Computed values

formula	system	functional	remark	result
GaAs (F-43m) with S on 6.25% of the As sites (1.4×10²¹ cm⁻³)	periodic array of neutral dopants, at the undoped r2SCAN lattice, site symmetry -43m	r²SCAN	not checked against measurements	mean radius R_1 of the first coordination shell of S 2.474 angstrom; magnitude of the S off-centring from the lattice site 0.00 angstrom; average nearest-neighbor distance of the replaced atom in the undoped crystal 2.454 angstrom
β-Ga2O3 (C2/m) with S on 2.78% of the O sites (1.6×10²¹ cm⁻³)	periodic array of neutral dopants, site beside 3 Ga (1 of them tetrahedral), at the undoped r2SCAN lattice, site symmetry m	r²SCAN	not checked against measurements	mean radius R_1 of the first coordination shell of S 2.234 angstrom; shortest S nearest-neighbor distance 2.168 angstrom; longest S nearest-neighbor bond length 2.267 angstrom; magnitude of the S off-centring from the lattice site 0.45 angstrom; average nearest-neighbor distance of the replaced atom in the undoped crystal 1.909 angstrom
S-doped InP (F-43m, 3.1×10²⁰ cm⁻³, 1.56% of P sites substituted)	periodic array of neutral dopants, at the undoped r2SCAN+rVV10 lattice, site symmetry -43m	r²SCAN	not checked against measurements	mean radius R_1 of the first coordination shell of S 2.633 angstrom; magnitude of the S off-centring from the lattice site 0.00 angstrom; average nearest-neighbor distance of the replaced atom in the undoped crystal 2.549 angstrom